{"compound": "o-HfO2", "space_group": "Pca21", "system": "vacancy–vacancy defect pair (V_O–V_Hf), charge -1, spin 1/2, on the O site with 3 Hf at a mean 2.10 Å, about C1 symmetry, nucleus: O with 3 Hf at 2.08 to 2.71 Å and 1 O at 2.22 Å, with the most spin", "method": "PBEsol on HSE06 geometries", "remark": "this charge is never the stable one; the electron may be partly the host's own", "¹⁷O hyperfine coupling (Axx + Ayy + Azz)/3 [MHz]": -24.0, "anisotropic ¹⁷O hyperfine coupling constant b (A∥ = a + 2b) [MHz]": -86.2, "quadrupolar coupling constant χ of oxygen-17 [MHz]": -8.39, "net unpaired spin inside the atomic Voronoi polyhedron [electrons]": 0.564}